First-principles data

| crystal | symmetry | case | theory | frequency below which heat is carried in 100 nm grains (50%) [cm-1] | frequency below which heat is carried in 100 nm grains (90%) [cm-1] |
|---|---|---|---|---|---|
| MgZnMn2O6 | R3, No. 146 | evaluated at temperature T = 600 K | r2SCAN+U | 93 | 303 |
| Sr2FeO3Br | P4/nmm | at 300 K | r2SCAN+U+rVV10 | 77 | 328 |
| BaCu2F8 | C2, No. 5 | evaluated at temperature T = 300 K | r2SCAN | 37 | 133 |
| Al2Se3 | P3m1, No. 156 | evaluated at temperature T = 300 K | r2SCAN+rVV10 | 77 | 130 |
| CuAlZrS4 | Imma, No. 74 | evaluated at temperature T = 300 K | r2SCAN | 55 | 176 |
| NdGa3(BO3)4 | R32, No. 155 | evaluated at temperature T = 300 K | r2SCAN | 101 | 234 |
| SrAuF4 | I4/mcm, No. 140 | evaluated at temperature T = 300 K | r2SCAN | 50 | 156 |
| hexagonal diamond Si | - | evaluated at temperature T = 300 K | r2SCAN | 166 | 338 |
| Ba2GaNbO6 | Fm-3m | at 300 K | r2SCAN | 112 | 321 |
| MgCd2ZnSe4 | I-4, No. 82 | evaluated at temperature T = 300 K | r2SCAN+rVV10 | 39 | 102 |
| Ba2Si3O8 | P2_1, No. 4 | evaluated at temperature T = 300 K | r2SCAN | 54 | 510 |
| VO | Pmmn, No. 59 | evaluated at temperature T = 300 K | r2SCAN+U | 170 | 277 |
| SrPdPt2O6 | Cmmm, No. 65 | evaluated at temperature T = 300 K | r2SCAN | 114 | 247 |
| Mn3TeO6 | R-3, No. 148 | evaluated at temperature T = 600 K | r2SCAN+U | 65 | 179 |
| Ba2CuO2F2 | I4/mmm, No. 139 | evaluated at temperature T = 300 K | r2SCAN | 89 | 299 |
| Ca2CuAlO5 | Ima2, No. 46 | evaluated at temperature T = 600 K | r2SCAN | 90 | 463 |
| SrB4S7 | Pmn2_1, No. 31 | evaluated at temperature T = 600 K | r2SCAN | 131 | 340 |
| Li2VF6 | P4_2/mnm, No. 136 | evaluated at temperature T = 300 K | r2SCAN+U | 91 | 292 |
| FeVSbO6 | P4_2nm, No. 102 | evaluated at temperature T = 300 K | r2SCAN+U | 117 | 285 |
| NaCaVO4 | Cmcm, No. 63 | evaluated at temperature T = 300 K | r2SCAN | 88 | 264 |
| ZrO2 | Pnma, No. 62 | evaluated at temperature T = 300 K | r2SCAN | 121 | 342 |
| AlSiO3(OH) | P21/c | at 600 K | r2SCAN | 173 | 491 |
| La2O2(O2) | Immm, No. 71 | evaluated at temperature T = 300 K | r2SCAN | 89 | 323 |
| Y2Ti2O5Se2 | I4/mmm, No. 139 | evaluated at temperature T = 300 K | r2SCAN | 107 | 325 |